DFT results

| formula | symmetry | functional | result |
|---|---|---|---|
| orthorhombic MnRuIr$_{4}$ | Pmmm, orthorhombic | r2SCAN | mean Bader charge on manganese atoms 0.89 e; mean Bader charge on ruthenium atoms 0.29 e; mean Bader charge on iridium atoms -0.30 e |
| Hf2PtZn | P4/mmm | r2SCAN | mean Bader charge on hafnium atoms 1.45 e; mean Bader charge on platinum atoms -1.94 e; mean Bader charge on zinc atoms -0.97 e |
| Pd5Pt2Au5 | C2/m | r2SCAN | mean Bader charge on palladium atoms 0.10 e; mean Bader charge on platinum atoms -0.11 e; mean Bader charge on gold atoms -0.05 e |
| tetragonal Ti$_{4}$MnRu$_{3}$ | P4/mmm, tetragonal | r2SCAN | mean Bader charge on titanium atoms 1.34 e; mean Bader charge on manganese atoms -0.91 e; mean Bader charge on ruthenium atoms -1.49 e |
| orthorhombic Cs$_{3}$AuSn$_{4}$ | Pmmn, orthorhombic | r2SCAN | mean Bader charge on cesium atoms 0.74 e; mean Bader charge on gold atoms -0.85 e; mean Bader charge on tin atoms -0.34 e |
| rhombohedral CaMgAu$_{4}$Sn$_{2}$ | R$\bar{3}$m, rhombohedral | r2SCAN | mean Bader charge on calcium atoms 1.44 e; mean Bader charge on magnesium atoms 1.64 e; mean Bader charge on gold atoms -0.99 e; mean Bader charge on tin atoms 0.45 e |
| tetragonal CaMg$_{3}$Ag$_{4}$ | P4/mmm, tetragonal | r2SCAN | mean Bader charge on calcium atoms 1.35 e; mean Bader charge on magnesium atoms 1.50 e; mean Bader charge on silver atoms -1.46 e |
| Ni5InGa2 | I4/mmm | r2SCAN | mean Bader charge on nickel atoms -0.24 e; mean Bader charge on indium atoms 0.52 e; mean Bader charge on gallium atoms 0.34 e |
| orthorhombic Y$_{2}$AlSn | Amm2, orthorhombic | r2SCAN | mean Bader charge on yttrium atoms 1.52 e; mean Bader charge on aluminum atoms -0.85 e; mean Bader charge on tin atoms -2.19 e |
| tetragonal Y$_{2}$RuGa$_{4}$Ge$_{2}$ | I4/mmm, tetragonal | r2SCAN | mean Bader charge on yttrium atoms 1.60 e; mean Bader charge on ruthenium atoms -1.01 e; mean Bader charge on gallium atoms 0.15 e; mean Bader charge on germanium atoms -1.39 e |
| samsonite (Ag$_{4}$MnSb$_{2}$S$_{6}$) | - | r2SCAN | mean Bader charge on silver atoms 0.39 e; mean Bader charge on manganese atoms 1.30 e; mean Bader charge on antimony atoms 1.21 e; mean Bader charge on sulfur atoms -0.88 e |
| rhombohedral Ba$_{8}$RhPt$_{3}$ | R$\bar{3}$m, rhombohedral | r2SCAN+rVV10 | mean Bader charge on barium atoms 0.87 e; mean Bader charge on rhodium atoms -1.80 e; mean Bader charge on platinum atoms -1.72 e |
| rhombohedral Cm$_{6}$TeO$_{12}$ | R$\bar{3}$, rhombohedral | r2SCAN | ⟨q$_{Bader}$⟩(Cm) 2.11 e; mean Bader charge on tellurium atoms 3.34 e; mean Bader charge on oxygen atoms -1.33 e |
| tetragonal lead zirconate | I4/mcm, tetragonal | r2SCAN | mean Bader charge on lead atoms 1.40 e; mean Bader charge on zirconium atoms 2.67 e; mean Bader charge on oxygen atoms -1.36 e |
| orthorhombic CaGeN$_{2}$ | Pna2$_{1}$, orthorhombic | r2SCAN | mean Bader charge on calcium atoms 1.50 e; mean Bader charge on germanium atoms 2.02 e; mean Bader charge on nitrogen atoms -1.76 e |
| orthorhombic AgTeSe$_{2}$ | Pmn2$_{1}$, orthorhombic | r2SCAN+rVV10 | mean Bader charge on silver atoms 0.35 e; mean Bader charge on tellurium atoms 0.54 e; mean Bader charge on selenium atoms -0.45 e |
| tetragonal Ca$_{2}$MgAu$_{3}$Ga$_{4}$ | P$\bar{4}$m2, tetragonal | r2SCAN | mean Bader charge on calcium atoms 1.43 e; mean Bader charge on magnesium atoms 1.52 e; mean Bader charge on gold atoms -1.36 e; mean Bader charge on gallium atoms -0.07 e |
| rhombohedral K$_{4}$YU$_{3}$S$_{8}$ | R$\bar{3}$m, rhombohedral | r2SCAN+rVV10 | mean Bader charge on potassium atoms 0.80 e; mean Bader charge on yttrium atoms 2.01 e; mean Bader charge on uranium atoms 1.92 e; mean Bader charge on sulfur atoms -1.37 e |
| monoclinic La$_{5}$Zn$_{2}$Ga$_{5}$ | C2/m, monoclinic | r2SCAN | mean Bader charge on lanthanum atoms 1.26 e; mean Bader charge on zinc atoms -0.52 e; mean Bader charge on gallium atoms -1.06 e |
| monoclinic Zr$_{4}$Al$_{2}$S | C2/m, monoclinic | r2SCAN | mean Bader charge on zirconium atoms 1.06 e; mean Bader charge on aluminum atoms -1.24 e; mean Bader charge on sulfur atoms -1.76 e |
| triclinic Au$_{7}$In$_{3}$ | P$\bar{1}$, triclinic | r2SCAN | mean Bader charge on gold atoms -0.37 e; mean Bader charge on indium atoms 0.87 e |
| tetragonal HfSnSb | P4/nmm, tetragonal | r2SCAN | mean Bader charge on hafnium atoms 1.45 e; mean Bader charge on tin atoms -0.51 e; mean Bader charge on antimony atoms -0.94 e |
| tetragonal ordered Ge$_{0.25}$Si$_{0.75}$ | P$\bar{4}$m2, tetragonal | r2SCAN | mean Bader charge on germanium atoms -0.38 e; mean Bader charge on silicon atoms 0.13 e |
| YNiCu2 | Cmcm | r2SCAN | mean Bader charge on yttrium atoms 1.65 e; mean Bader charge on nickel atoms -0.63 e; mean Bader charge on copper atoms -0.51 e |
| MnIr4CuGa2 | P4/mmm | r2SCAN | mean Bader charge on manganese atoms 1.00 e; mean Bader charge on iridium atoms -0.75 e; mean Bader charge on copper atoms 0.34 e; mean Bader charge on gallium atoms 0.84 e |
| orthorhombic Ca$_{3}$Ga$_{5}$Al$_{6}$ | Pmmn, orthorhombic | r2SCAN | mean Bader charge on calcium atoms 1.36 e; mean Bader charge on gallium atoms -1.76 e; mean Bader charge on aluminum atoms 0.79 e |
| Cu4AgBi | F-43m | r2SCAN | mean Bader charge on copper atoms -0.07 e; mean Bader charge on silver atoms 0.01 e; mean Bader charge on bismuth atoms 0.25 e |
| monoclinic HfZrTiPd$_{4}$As$_{4}$ | Pm, monoclinic | r2SCAN | mean Bader charge on hafnium atoms 1.73 e; mean Bader charge on zirconium atoms 1.73 e; mean Bader charge on titanium atoms 1.46 e; mean Bader charge on palladium atoms -0.46 e; mean Bader charge on arsenic atoms -0.77 e |
| tetragonal YSc$_{2}$In | I$\bar{4}$m2, tetragonal | r2SCAN | mean Bader charge on yttrium atoms 1.02 e; mean Bader charge on scandium atoms 0.57 e; mean Bader charge on indium atoms -2.16 e |
| tetragonal La$_{2}$Au$_{4}$InSn$_{3}$ | P$\bar{4}$m2, tetragonal | r2SCAN | mean Bader charge on lanthanum atoms 1.61 e; mean Bader charge on gold atoms -1.10 e; mean Bader charge on indium atoms 0.39 e; mean Bader charge on tin atoms 0.26 e |
| monoclinic aluminum sulfide | C2/m, monoclinic | r2SCAN | mean Bader charge on aluminum atoms 2.36 e; mean Bader charge on sulfur atoms -1.57 e |
| ScCuGe | P63mc | r2SCAN | mean Bader charge on scandium atoms 1.56 e; mean Bader charge on copper atoms -0.52 e; mean Bader charge on germanium atoms -1.05 e |